DFT results

Task: estimate the r2SCAN meta-GGA result for PbPd6Mg (space group No. 123).
Answer: bulk modulus 145 GPa

Q: What does r2SCAN meta-GGA give for NbZr4Te4 (space group No. 87)?
A: The bulk modulus is 69 GPa.

Q: What does r2SCAN meta-GGA give for GdB2O5H (space group No. 14)?
A: The bulk modulus is 29 GPa.

Task: estimate the r2SCAN meta-GGA result for GaZn7La2 (space group No. 99).
Answer: bulk modulus 77 GPa

Task: estimate the r2SCAN meta-GGA result for FeB2 (space group No. 59).
Answer: bulk modulus 278 GPa

Task: estimate the r2SCAN meta-GGA result for CuGa5Se8 (space group C2).
Answer: bulk modulus 46 GPa

Q: What does r2SCAN meta-GGA give for Y2Ba2O5 (space group No. 55)?
A: The bulk modulus is 86 GPa.

Task: estimate the DFT (PBEsol) result for Hf4NbN5 (space group I4/m).
Answer: bulk modulus 292 GPa

Task: estimate the r2SCAN+U result for CaMgFe2Ti2P6O24 (space group No. 146).
Answer: bulk modulus 128 GPa

Task: estimate the r2SCAN meta-GGA result for Ir5Nb3 (space group No. 65).
Answer: bulk modulus 291 GPa

Q: What does r2SCAN meta-GGA give for Al7Co2Fe2 (space group No. 139)?
A: The bulk modulus is 162 GPa.

Q: What does r2SCAN meta-GGA give for Zr48Si15As (space group P1)?
A: The bulk modulus is 117 GPa.

Task: estimate the r2SCAN meta-GGA result for CuPdHf4 (space group No. 65).
Answer: bulk modulus 135 GPa

Task: estimate the r2SCAN meta-GGA result for Al6Ta10B (space group No. 162).
Answer: bulk modulus 190 GPa

Q: What does r2SCAN meta-GGA give for ZnNd2BaO5 (space group No. 140)?
A: The bulk modulus is 129 GPa.

Task: estimate the r2SCAN+rVV10 result for Ca2Pt2Si (space group C2/c).
Answer: bulk modulus 92 GPa